First-principles data

## KCaBr3 (potassium calcium bromide) (Cmcm)
r2SCAN+rVV10 results
mean atomic volume: 31.4 Å³ per atom